Simulation summary

Q: What does optB88-vdW give for VFeF6 (R-3) (biaxial ε_∥ = -2%, (0001) plane)?
A: The electronic DOS in a window of about ±0.2 eV centered on the Fermi energy is 0.653 states/eV per atom, the spin polarization ratio near the Fermi energy is -100 % and the largest on-site spin moment is 3.857 μ_B.

Q: What does HSE12 give for Ba5In (P4/mmm) (biaxial ε_∥ = -1.2%, (100) plane)?
A: The electronic DOS in a window of about ±0.2 eV centered on the Fermi energy is 1.040 states/eV per atom, the strain-induced change in total energy is 1.436 meV atom⁻¹ and the average in-plane stress (σ_xx + σ_yy)/2 (tensile > 0) is -0.306 GPa.

Task: estimate the hybrid DFT (HSE06) result for CoCuZnAl (Cmm2).
Answer: theoretical bandgap energy 0.00 eV

Task: estimate the DFT (PBEsol) result for ScCd2 (P6/mmm).
Answer: C13 39.84 GPa, C33 105.7 GPa, C44 30.39 GPa, Poisson's ratio (Voigt–Reuss–Hill average) 0.274, polycrystalline longitudinal elastic wave velocity v_l 4.176 km s⁻¹ and aggregate shear-wave velocity V_S 2.329 km s⁻¹

Q: What does r²SCAN+rVV10 give for Sc3AlPb (Pm-3m)?
A: The electronic DOS in a window of about ±0.2 eV centered on the Fermi energy is 0.360 states/eV per atom.

Task: estimate the DFT (PBEsol) result for Rb2NaNbSe4 (I-42m).
Answer: conduction-band effective mass 0.78 m_e

Q: What does AK13 give for RbAuO2 (Cmcm)?
A: The theoretical bandgap energy is 2.14 eV.

Q: What does hybrid DFT (HSE06) give for TiAgGa (Amm2) (in the unit cell of ScAgGa)?
A: The electronic DOS in a window of about ±0.4 eV centered on the Fermi energy is 0.598 states/eV per atom.

Task: estimate the HSE12 result for TiIr2Zn (P4/mmm).
Answer: electronic DOS in a window of about ±0.2 eV centered on the Fermi energy 0.096 states/eV per atom

Task: estimate the hybrid DFT (HSE06) result for NiPt3Cu8 (P-3m1).
Answer: lowest ω_opt(Γ) (< 0 if imaginary) 80.05 cm^-1

Q: What does hybrid DFT (HSE06) give for YHfP2 (R-3m)?
A: The electronic DOS in a window of about ±0.2 eV centered on the Fermi energy is 0.300 states/eV per atom and the average electron speed at the Fermi level is 7.922 10⁵ m/s.

Task: estimate the DFT (PBEsol) result for In7P2As2Sb3 (I-4m2).
Answer: heat of formation -0.11 eV atom⁻¹